DFT results

formula & case & functional & remark & mean energy change of the reaction on going from zero to this coverage [eV] & average ΔE of reaction over the coverage range from 0.7 per nm² to the present coverage [eV] \\
\hline
rearranged form of amorphous SiO2 with OH, after adsorbing 1.4 HCl per nm² & reaction HCl(g) → HCl(surface, split or whole), 1.45 nm² cell & r2SCAN+rVV10 & not checked against measurements; a rebuilt layer, which a real surface needn't reach; one patch of a glass that a learned potential made & -0.69 & -0.88 \\